* H interstitial near the interface of pseudomorphic In0.5Ga0.5As with InP(001), 3.1 Å into In0.5Ga0.5As from interface 1, charge +1 configuration bonded to 1 As, charge -1 configuration bonded to 1 Ga: HISS (remark: one site in one model; one charge is only metastable; its depth differs with its charge; the same calculation in HSE06 missed its lab check) E(+1/-1) − EV, with EV of In0.5Ga0.5As 0.98 eV
* C on Ga's site with added H near the interface of Al2O3 on cation-terminated In0.5Ga0.5As(001), 2.9 Å beneath interface 1 in In0.5Ga0.5As, upper cation-terminated (001) In0.5Ga0.5As–Al2O3 interface: DFT-r2SCAN (remark: one site in one model; one charge is only metastable; includes a wider rearrangement of the stack; the same calculation in HSE06 missed its lab check) E(-1/-2) − EV, with EV of In0.5Ga0.5As 0.50 eV
* As vacancy near the interface of pseudomorphic In0.5Al0.5As on In0.5Ga0.5As(001), 0.7 Å into the In0.5Ga0.5As from interface 1, at a site bonded to 1 Al + 1 Ga + 2 In: HISS (remark: one site in one model; one charge is only metastable; the defect moves or rebonds away from this site; not converged with the cell's size; the same calculation in HSE06 missed its lab check) E(-1/-3) − EV, with EV of In0.5Ga0.5As 1.35 eV, E(-2/-3) − EV, with EV of In0.5Ga0.5As 1.26 eV